Calculated properties

| Formula | Case | Functional | Remark | Result |
|---|---|---|---|---|
| ion-pair production in the gas phase (e + SiH(SiH3)2 → SiH3⁺ + SiH3SiH⁻ + e) | - | PBE0-D3(BJ)//ωB97X-D3(BJ) | not checked against measurements | 0 K thermochemical threshold energy 9.20 eV |
| clean W(110) | reaction C2F3O* → CF3* + CO* at a full inhibitor layer of CF3COOH (bound by CF3COOH → C2OF3* + O* + ½ H2; 3.4 per nm²), 1.48 nm² periodic slab model | rev-vdW-DF2//r²SCAN+rVV10 | r2SCAN+rVV10 missed its lab check on layers' densities and losses; the products may lie far above their lowest places | reaction energy ΔE, products in the adsorbed state 1.15 eV |